DFT results

Task: estimate the PBE0-D3(BJ) result for the gas-phase reaction CH3F → CH3 + F.
Answer: C-L bond length in the reactant (L = leaving ligand, bound through F) 1.378 Å, total Wiberg-Mayer bond order to the leaving ligand 0.88, relaxed bond stiffness (inverse compliance) of the bond being cleaved 531 N/m, QTAIM charge of the leaving ligand in the reactant -0.67 e and bond snapping energy (electronic, unrelaxed fragments) 498 kJ mol⁻¹